Within DFT (r2SCAN), AlZnLa [#46] is found to have a ħω_p (intraband, unscreened) of 2.06 eV, an unscreened plasma energy (minimum over polarisation directions) of 1.88 eV, a position of the lowest plasmon resonance of 12.39 eV, a quasi-static Q_LSPR (−ε1/ε2) at 633 nm of 0.02, a solar absorptance αs (opaque) of 40 % and a daylight transmittance of a 10 nm film of 18 %.
Within DFT (r2SCAN), Ga₄InAu₃Ca₂ [#115] is found to have a formation energy from the elements of -0.6 eV/atom.